Computed values

Formula	Case	Functional	Remark	Change in ionisation energy from the bare film (from the bulk band edge, mean of both faces) [eV]
a free-standing (101) film of 8 cation layers cut from polar orthorhombic (Pca21) Hf0.5Zr0.5O2	polar axis c, Hf and Zr in alternate planes, with 1 NH3 taken up on each face per 37 Å² cell	one-shot HSE06 on r2SCAN+rVV10 orbitals and geometries	not checked against measurements; the bare film is only metastable; it may have no barrier to the lower form; sensitive to the arrangement of H; only metastable	-0.18
freestanding (010)-oriented ZrO₂ thin film 6 cation layers thick, cut from the ferroelectric orthorhombic Pca2_1 phase	polar axis c, with 1 H2O taken up on each face per 27 Å² cell	r2SCAN+rVV10	not checked against measurements; the bare film is only metastable; sensitive to the arrangement of H	-0.74
a free-standing (010) film of 6 cation layers cut from polar orthorhombic (Pca21) HfO2	polar axis c, with 1 H2O taken up on each face per 26 Å² cell	HSE06 on r2SCAN+rVV10 geometries	not checked against measurements; the bare film is only metastable; sensitive to the arrangement of H	-0.84